Within DFT-r2SCAN, one hydrogen atom at an oxygen vacancy site in amorphous InGaZnO<sub>4</sub> with a low density of 5.24 g/cm³ (charge 0, with H bonded to Zn at 1.68 Å, Zn at 1.68 Å, and 2.87 Å from the nearest O) (remark: a learned potential made the glass) is found to have a Bader charge of H of -0.40 e.

The coherent twin boundary with (111) as the twin plane in boron arsenide [F-43m, cubic] (a rotation twin, under 3% tensile strain along the plane's normal, counting the work against that constant stress) was studied in LDA on r2SCAN geometries (remark: not checked against measurements), where its fault energy equals -16.3 mJ/m².

An O atom (bonded to 3 In; 3.50 Å from the defect) at an O vacancy (charge 0; the missing O was bonded to 1 In and 3 Ga; nearest metals In at 1.8 Å, Ga at 2.0 Å, Ga at 2.3 Å, Ga at 2.3 Å and Zn at 3.5 Å) in amorphous In-Ga-Zn-O (In:Ga:Zn = 2:3:1) was studied in DFT-r2SCAN (remark: such values missed their lab check; a learned potential made the glass; the sign means little, as η is near 1), where its quadrupole coupling C_Q of ¹⁷O equals 5.07 MHz and its field-gradient asymmetry η equals 0.92.

an isolated neutral In–Xe atom pair (lowest electronic state found, head-on collision, by centre-of-mass energy) was studied in scalar-relativistic Hartree-Fock (remark: not checked against measurements), where its distance of closest approach (at 1 eV) equals 2.813 Å, its distance of closest approach (at 3 eV) equals 2.403 Å, its distance of closest approach (at 10 eV) equals 1.986 Å, its distance of closest approach (at 30 eV) equals 1.633 Å, its distance of closest approach (at 100 eV) equals 1.282 Å and its distance of closest approach (at 300 eV) equals 1.012 Å.

The reaction O(surface) + 2 HF(g) → 2 F(surface) + H2O(g) on MgO(100), initially unterminated, after 0.7 O/nm² were exchanged for 2 F each (1.41 nm² cell) was studied in r2SCAN+rVV10 (remark: not checked against measurements), where its mean reaction energy (from zero up to this coverage) equals -1.49 eV.

the exchange reaction CuI(g) + AlCl3(g) → CuCl(g) + AlCl2I(g) was studied in collision-limit rate theory on ωB97M-V//ωB97X-D3(BJ) (remark: not checked against measurements; no saddle was found, and the real rate may be far lower; the pair may be trapped as a complex), where its log10 of an upper bound on the reaction probability per collision (100 °C, high-pressure limit) equals -7.1, its log10 of an upper bound on the reaction probability per collision (200 °C, high-pressure limit) equals -5.5, its log10 of an upper bound on the reaction probability per collision (300 °C, high-pressure limit) equals -4.5 and its log10 of an upper bound on the reaction probability per collision (400 °C, high-pressure limit) equals -3.8.

hexagonal AlN (layered, basal planes fixed flat) with site occupancies of 8.33% Hf (cation) and 8.33% C (anion) (stress-free, one quasi-random Al44Hf4C4N44 cell) was studied in HSE06 on r2SCAN+rVV10 geometries (remark: not checked against measurements), where its energy relative to the wurtzite phase equals 187.5 meV per formula unit.

Within r2SCAN+rVV10, an inhibitor layer of butanethiol (bound by BuSH + F* → C4H9S* + HF) on HfO<sub>2</sub> (amorphous, 6.7 surface F per nm²) (1.19 nm² cell) (remark: this method missed its lab check on layers' densities and losses; one patch of a glass that a learned potential made; sensitive to the site; the slab has a lower form; this layer may not form) is found to have a reaction energy per added molecule (from 0 to 0.8 per nm²) of 0.01 eV, a reaction energy per added molecule (from 0.8 to 1.7 per nm²) of 0.29 eV, a reaction energy per added molecule (from 1.7 to 2.5 per nm²) of 0.25 eV and a reaction energy per added molecule (from 2.5 to 3.3 per nm²) of 0.68 eV.

Within scalar-relativistic r2SCAN, an isolated neutral Nb–Hg atom pair (lowest electronic state found, classical scattering by the repulsive part of the potential, by centre-of-mass energy) (remark: not checked against measurements) is found to have a momentum-transfer cross section (at 100 eV) of 5.43 Å², a momentum-transfer cross section (at 300 eV) of 3.50 Å², a momentum-transfer cross section (at 1000 eV) of 2.04 Å² and a momentum-transfer cross section (at 3000 eV) of 1.13 Å².

Within HISS, an interstitial H atom in hexagonal lanthanum(III) oxide [P-3m1, trigonal] (net spin 1 μB at charge 0 and 0 μB at charge -1, in a metastable form at charge 0) (remark: one charge is never the lowest (negative U); the host also self-traps holes; such values missed their lab check) is found to have a vertical emission energy if radiative (hole capture at charge -1) of 0.92 eV and a vertical photoionization energy (hole release from charge 0) of 3.62 eV.

Within ωB97M-V//ωB97X-D3(BJ), the gas-phase dissociation W(vinyl)Cl5⁻ → W(vinyl)Cl4 + Cl⁻ (remark: not checked against measurements; far from the other functionals) is found to have a dissociation energy at 0 K of 2.20 eV.

Within r2SCAN-D4/SMD//B3LYP-D4, the aqueous cleavage of the Ge-H bond of Ge(SiH3)(OH)2-H (a cluster model of SiGe) by F⁻ (3 further explicit waters, etchant at 1 mol/L, associative path) (remark: this method missed its lab check; in ωB97M-V/SMD it lies below a neighboring minimum, so is no barrier from that side) is found to have a Gibbs energy of the third transition state relative to the separated reactants (H transfer, 25 °C) of 107.8 kJ/mol.

Within ωB97M-V//ωB97X-D3(BJ), gaseous Pt(CO)2(NCMe) (name: (acetonitrile)dicarbonylplatinum) is found to have a Pt 5d share of the orbital emptied by vertical ionization of 57 %, a C 2p share of the orbital emptied by vertical ionization of 15 %, a C 2s share of the orbital emptied by vertical ionization of 14 %, a O 2p share of the orbital emptied by vertical ionization of 9 %, a share of the orbital emptied by vertical ionization that lies outside the free atoms' occupied shells of 5 % and a root-mean-square radius of the orbital emptied by vertical ionization of 1.7 Å.

Within rev-vdW-DF2, solid Al2(StBu)6 (molecular crystal, space group P-1, 1 formula unit per primitive cell, an ordered model of a disordered crystal) is found to have a mean Al-S bond length of 2.295 Å, a shortest intermolecular S-H contact of 2.79 Å, a shortest intermolecular H-H contact of 2.11 Å and a shortest intermolecular C-H contact of 2.78 Å.

gaseous MoH⁻ (quintet, anion of: molybdenum monohydride) was studied in ωB97M-V//ωB97X-D3(BJ) (remark: a ground state's spin is unsure), where its electronic energy of the septet relative to the quintet equals 0.16 eV.

the reaction Ir(EtCp)(cod)* → Ir(cod)* + (EtCp)* on Ir(111) precovered with 5.0 O per nm² (1.61 nm² cell, cod: 1,5-cyclooctadiene) was studied in RPBE//rev-vdW-DF2 (remark: any barrier to entering the layer is left out; the saddle is mainly another motion than the bond's breaking), where its energy of the transition state relative to the gas-phase reactant equals 1.77 eV.

The 90° Shockley partial dislocation in indium(III) arsenide [F-43m, cubic] (Burgers vector 1/6⟨112⟩, line along ⟨110⟩, glide plane (111), core structure: glide set, with the double-period reconstruction, dipole array with cores 21 Å apart) was studied in LAK on r2SCAN geometries (remark: not checked against measurements; a filled level lies in the conduction band, which a lone core would probably empty), where its line energy (core, elastic and stacking fault parts, mean of the As and In cores) equals 0.468 eV/Å.

Within optB88-vdW//rev-vdW-DF2, the bond-breaking step MoO<sub>2</sub>Cl<sub>2</sub>* → MoO<sub>2</sub>Cl* + chlorine adatom on molybdenum (110) with a preadsorbed C<sub>2</sub>H<sub>5</sub> density of 3.6 nm⁻² (1.12 nm² cell) (remark: the same calculation in rev-vdW-DF2 missed its lab check on clean surfaces' barriers; no saddle, and the path may rise further) is found to have an energy of the proposed path's top relative to the gas-phase reactant of -4.46 eV.

Within transition-state theory on r2SCAN+rVV10, the reaction RuO4 → RuO3* + O* at a full inhibitor layer of thiophene (bound by thiophene → C4H4S*; 2.5 per nm²) on pristine Ru(0001) (1.57 nm² cell, gas at 10 Pa) (remark: not checked against measurements; an unconfirmed saddle; with estimated vibrations) is found to have a Arrhenius activation energy of the reaction from the adsorbed state (250 °C) of 0.41 eV, a log10 of the prefactor of the reaction from the adsorbed state in s⁻¹ (250 °C) of 13.2, a log10 of the rate constant of the reaction from the adsorbed state in s⁻¹ (250 °C) of 9.2 and a log10 of the reaction probability per collision (250 °C) of 0.0.

Within r2SCAN+rVV10, the ligand transfer F* + SiHCl(CH3)2 → Cl* + SiHF(CH3)2, which hands Cl to a top In atom (originally bonded to 3 O and 3 F) on bixbyite-structure In<sub>2</sub>O<sub>3</sub>(111) fluorinated to 3.4 F per nm² (1.78 nm² cell) (remark: not checked against measurements) is found to have an adsorption energy before reaction (negative if bound) of -0.51 eV, a reaction energy (from the separated reactants to the separated products) of -0.78 eV, a reaction energy (from the separated reactants to the adsorbed products, before desorption) of -1.44 eV and a desorption energy of the gaseous product of 0.66 eV.

RuO4 adsorbed on Si(100)-2×1:H, with a single H on every dimer atom (1.18 nm² cell) was studied in transition-state theory on optB88-vdW//r2SCAN+rVV10 (remark: not checked against measurements; a lower, reacted state exists; an electron probably moves on adsorption), where its Arrhenius activation energy of molecular desorption (250 °C) equals 0.31 eV, its log10 of the rate constant of molecular desorption in s⁻¹ (150 °C) equals 11.4, its log10 of the rate constant of molecular desorption in s⁻¹ (250 °C) equals 12.2, its log10 of the rate constant of molecular desorption in s⁻¹ (350 °C) equals 12.6 and its log10 of the rate constant of molecular desorption in s⁻¹ (450 °C) equals 12.9.

Within ωB97X-D3(BJ), gaseous TaF4(OSiMe3) (name: tetrafluoro(trimethylsiloxo)tantalum) is found to have a Hirshfeld charge on the Ta atom of 0.98 e, a least positive Hirshfeld charge on one F atom of -0.24 e, a most positive Hirshfeld charge on one F atom of -0.23 e and a Hirshfeld charge on the trimethylsiloxo ligand of -0.04 e.

gaseous CH2FCH2 (name: 2-fluoroethyl radical) was studied in binary-encounter-Bethe (BEB) theory on Hartree-Fock orbitals with an ωB97M-V threshold, where its peak total electron-impact ionization cross section equals 5.84 Å².

Within r2SCAN+rVV10, the reaction Si-N + HBr → Si-Br + H-N of one molecule with one Si-N bond in a-SiN:H ([H] = 20 at.%, cell composition Si<sub>44</sub>N<sub>62</sub>H<sub>26</sub>) (at one 1.79 Å bond picked for a low product and as typical, with the attacked Si bonded to 1 H and 3 N, and the leaving N to 1 H and 2 Si at angles of 109° and 136° to the bond) (remark: the glass is a bond-switching model; the molecule falls apart with no barrier; includes a lasting rearrangement of the glass) is found to have a zero-point correction to the reaction energy (from the free gas and the empty glass) of 0.19 eV.

Within rev-vdW-DF2, cleavage of iodine from surface-bound WI<sub>2</sub>, with WI and I both staying adsorbed, on tetragonal WSi<sub>2</sub>(112) terminated by silicon (remark: this method puts whole depositions too far uphill) is found to have a reaction energy (each species adsorbed separately) of -0.07 eV.

Within a mean-field microkinetic model on r2SCAN+rVV10//rev-vdW-DF2 (worse than guessing on published processes), thermal ALD growth of CoAl (Co(acac)3 → Al(CH<sub>3</sub>)<sub>2</sub>Cl → H<sub>2</sub>) on CoAl(110) with Al/Co termination (doses: 10 Pa for 2 s then 100 Pa for 10 s then 100 Pa for 10 s, with 5 s purges, acac: acetylacetonate) (remark: this model missed its lab check; the model has no sink for the precursor's carbon, so any that stays limits growth; the slab's lower magnetic state isn't used; no growth of CoAl; that may be false, as this functional puts deposition too far uphill; not yet steady) is found to have a net Al growth per cycle (300 °C) of 0.0086 atoms/nm² and a net Co growth per cycle (300 °C) of 0.0077 atoms/nm².

Within LAK, ScNi2Ga [Fm-3m] (r2SCAN structure) is found to have a ballistic conductance per area (across the (001) plane) of 0.743 ×10¹⁵ S/m², a ballistic conductance per area (across the (110) plane) of 0.859 ×10¹⁵ S/m² and a ballistic conductance per area (across the (111) plane) of 0.932 ×10¹⁵ S/m².

Within HSE06 ΔSCF on r2SCAN+rVV10 geometries, a surface N atom (bonded to 2 H and Si, and to Hf of the adsorbate; 0.2 Å above the adsorbate-free surface's top heavy atom) beside the adsorbed product of the step N-H* + HfCp(NMe2)3 → N-Hf(NMe2)3* + CpH on β-Si<sub>3</sub>N<sub>4</sub>(0001) termination carrying 6.0 NH<sub>2</sub> + 6.0 NH per nm² (coverage 0.67 per nm²) (remark: its lab check passed, but had no case like this; the product may have lower forms) is found to have a core-level N 1s binding energy (from the vacuum level of the adsorbate-free surface, calibrated to one measured line) of 402.65 eV and a core-level N 1s binding-energy shift (relative to the substrate's own line) of 2.21 eV.

the reaction in water with reactants H<sub>3</sub>PO<sub>4</sub> and SiH(OSiH<sub>3</sub>)<sub>3</sub> and products P(O)(OH)<sub>2</sub>(OSiH(OSiH<sub>3</sub>)<sub>2</sub>) and SiH<sub>3</sub>(OH) (undissociated molecules at 1 mol/L in pure water, no explicit solvent) was studied in ωB97M-V/SMD//B3LYP-D4 (remark: checked against only a few measurements), where its Gibbs energy of reaction at 25 °C equals 12.5 kJ/mol and its electronic energy of reaction equals 0.1 kJ/mol.

Within detailed balance with unit sticking on r2SCAN+rVV10//rev-vdW-DF2, atomic I adsorbed on Si-terminated hexagonal MoSi2(10-11) (remark: the same calculation in rev-vdW-DF2 missed its lab check on binding energies; the surface itself rearranges) is found to have a log10 of the desorption rate constant in s⁻¹ (200 °C) of -15.2, a log10 of the desorption rate constant in s⁻¹ (300 °C) of -10.1 and a log10 of the desorption rate constant in s⁻¹ (400 °C) of -6.5.

Within B2GP-PLYP-D3(BJ)//ωB97X-D3(BJ), the gas-phase dissociative ionization e⁻ + Mo(cod)(CO)3 → Mo(CO)3 + cod⁺ + 2 e⁻ (cod: 1,5-cyclooctadiene) (remark: not checked against measurements) is found to have a thermochemical threshold energy at 0 K of 11.09 eV.

dissociation of adsorbed CHCHCHCHC into adsorbed CHCCHCHC and an adsorbed H atom on Al-terminated γ-TiAl(110) was studied in rev-vdW-DF2 (remark: the surface itself rearranges), where its C-H distance in the transition state (breaking bond) equals 1.46 Å, its magnitude of the transition state's imaginary frequency (rigid slab) equals 1043 cm-1, its net Bader charge on the adsorbate in the transition state equals -4.26 e and its zero-point correction to the forward barrier equals -0.16 eV.